(0001)-oriented α-Al2O3 with its surface hydroxylated to 15.3 bridging OH per nm², Al atom (in AlCl2; bonded to 2 Cl, and to 3 O of the surface) of the adsorbed product of the step O-H* + AlCl3 → O-AlCl2* + HCl, areal coverage of 0.73 per square nanometer | PBEsol ΔSCF on r²SCAN+rVV10 geometries (remark: its lab check passed, but had no case like this; its calibration, in a metal, may not carry over; the product may have lower forms) | Al 2p3/2 binding energy (referenced to the vacuum level of the adsorbate-free surface, calibrated to one measured line): 78.43 eV